Calculated properties

* Rb2Sn2O3 in Pm-3m: r2SCAN+rVV10 formation energy per atom -1.60 eV per atom
* Mg2 Pd4 Si1 Sn1 in P4/mmm: DFT-r2SCAN formation energy per atom -0.64 eV per atom
* Cu1 Lu1 Se2 in P2/m: DFT-r2SCAN formation energy per atom -1.35 eV per atom
* Sc2TcAu in Fm-3m: DFT-r2SCAN formation energy per atom -0.54 eV per atom
* Al1 Sn1 Te1 in R$\bar{3}$m: r2SCAN+rVV10 formation energy per atom -0.25 eV per atom
* AuSbTe in Pca21: DFT-r2SCAN formation energy per atom -0.10 eV per atom
* Br1 Cs1 F4 in Immm: DFT-r2SCAN formation energy per atom -1.75 eV per atom
* Al1 Mg1 Y1 in F$\bar{4}$3m: DFT-PBEsol formation energy per atom -0.09 eV per atom
* RhAs2 in P21/c: r2SCAN+rVV10 formation energy per atom -0.58 eV per atom
* Cd2 Li3 Mg1 P3 in Imm2: DFT-PBEsol formation energy per atom -0.57 eV per atom
* Cu1 Nb6 Pt1 in Pm$\bar{3}$: DFT-r2SCAN formation energy per atom -0.21 eV per atom
* As1 Tc1 in P2$_{1}$3: DFT-r2SCAN formation energy per atom -0.21 eV per atom
* Mg4 Sb2 Sr1 Te2 in R$\bar{3}$m: optB86b-vdW formation energy per atom -0.80 eV per atom
* Al4 Li1 Re2 in I4/mmm: DFT-PBEsol formation energy per atom -0.17 eV per atom
* Ge1 Mg2 P4 Sn1 in I$\bar{4}$: DFT-r2SCAN formation energy per atom -0.40 eV per atom
* BaCuBr3 in Ama2: r2SCAN+rVV10 formation energy per atom -1.61 eV per atom
* B1 Mg1 in P6$_{3}$/mmc: r2SCAN+rVV10 formation energy per atom -0.13 eV per atom
* Cs2 O8 Os1 W1 in I$\bar{4}$2m: DFT-r2SCAN formation energy per atom -1.72 eV per atom
* Nb1 Pb1 S2 in P$\bar{6}$m2: DFT-PBEsol formation energy per atom -0.97 eV per atom
* Cs1 N2 V1 in Fd$\bar{3}$m: DFT-r2SCAN formation energy per atom -0.96 eV per atom
* Hg2 Si1 Te4 in I$\bar{4}$: r2SCAN+rVV10 formation energy per atom -0.15 eV per atom
* Cs3 K1 O6 Te2 in P$\bar{3}$m1: r2SCAN+rVV10 formation energy per atom -1.68 eV per atom
* As2 Au2 Hg1 in Cmcm: r2SCAN+rVV10 formation energy per atom 0.01 eV per atom
* ullmannite-type IrSbS: DFT-r2SCAN formation energy per atom -0.59 eV per atom
* Ge1 In1 Sr2 in Amm2: r2SCAN+rVV10 formation energy per atom -0.66 eV per atom
* Br1 Sn1 Te1 Tl1 in Pmm2: DFT-r2SCAN formation energy per atom -0.53 eV per atom
* GaPO4 in I-4: DFT-HSE06 formation energy per atom -2.25 eV per atom; vs experimental value: GaPO4 (trigonal, P3121): formation enthalpy = -1413 kJ/mol
* Ge1 K1 Nd1 S4 in P2$_{1}$: DFT-r2SCAN formation energy per atom -1.47 eV per atom
* Bi1 Sr1 in P6$_{3}$/mmc: DFT-r2SCAN formation energy per atom -1.02 eV per atom
* CaCu5-type YCu$_{5}$: DFT-r2SCAN formation energy per atom -0.19 eV per atom
* LiNd3SiSe4S3 in P63: r2SCAN+rVV10 formation energy per atom -1.82 eV per atom
* H1 Pd1 in Fm$\bar{3}$m: DFT-PBE formation energy per atom -0.06 eV per atom